First-principles data

r2SCAN+rVV10 run on Ti2CoNiGe2 (Pmc21, No. 26) finished: density of states within about 0.4 eV of the Fermi level = 0.675 states/eV per atom
DFT (r2SCAN) run on V3B2 (P4/mbm, No. 127), (100) facet, thickness t = 11.4 Å finished: computed band gap = 0.00 eV [experiment: bulk V3B2 (P4/mbm): band gap = 0 eV (metallic, no gap)]